Simulation summary

Al₃P₂As, (100) surface slab, t_film ≈ 8 Å, surface ∥ parent {110}_cubic, outermost As → N by HSE06 → E_vac − E_CBM 3.7 eV
CdI2-type hafnium diselenide, ultrathin sheet, 4L by PBE+D3(BJ) → ionization potential (IP) 5.4 eV
Hf₂ZrTiO₈ [Pmm2, No. 25] by PBE → cell length a 3.971 angstrom, b-axis lattice constant 6.369 angstrom, unit-cell parameter c 9.516 angstrom
CuAl2-type diiron boride, neutral Fe vacancy, 24-atom host supercell, B-rich regime by r2SCAN → formation energy 1.8 eV